Computed values

compound, system, theory, remark, result
amorphous In-Ga-Zn-O (In:Ga:Zn = 2:1:3), "O atom (bonded to 1 In and 3 Zn; 3.19 Å from the defect) at interstitial H (charge +1; as a hydroxyl; nearest metals Zn at 2.2 Å, Zn at 2.4 Å, Zn at 2.4 Å, Zn at 2.5 Å and Zn at 3.2 Å)", LAK on r²SCAN geometries, such values missed their lab check; a learned potential made the glass; includes a lasting rearrangement of the glass, ¹⁷O NMR quadrupolar coupling parameter C_Q -1.87 MHz
N on Si's site with added H near the interface of pseudomorphic Si0.75Ge0.25 on Si(001), 0.3 Å into the Si0.75Ge0.25 from interface 1, HSE06 hybrid DFT, one site in one model, "total spin magnetization in charge state -1 1 Bohr magnetons; largest Hirshfeld-projected spin on any one atom, an Si atom, charge state -1 0.41 Bohr magnetons"
the gas-phase ligand exchange BBr3 + TiCl4 → BBr2Cl + TiBrCl3, -, transition-state theory with Eckart tunneling on PW6B95-D3(BJ)//ωB97X-D3(BJ), not checked against measurements, log10 of the high-pressure-limit rate constant (cm³ molecule⁻¹ s⁻¹) at 100 °C -19.1; log10 of the high-pressure-limit rate constant (cm³ molecule⁻¹ s⁻¹) at 200 °C -18.1; log10 of the high-pressure-limit rate constant (cm³ molecule⁻¹ s⁻¹) at 300 °C -17.5; log10 of the high-pressure-limit rate constant (cm³ molecule⁻¹ s⁻¹) at 400 °C -17.1
hydroxylated m-HfO₂(001) with 7.6 bridging OH/nm², "band of the symmetric Mo-O stretch of O bonded to two Hf and Mo (one mode per cell) at the reacting site after the step O-H* + O-MoO2Cl* → (O)2MoO2* + HCl (earlier: MoO2Cl2 binds at O-H and loses Cl as HCl), 1.1 nm² cell", GGA-PBEsol, the product may have lower forms, mean internuclear distance r of the bonds taking part in the stretch 1.953 Å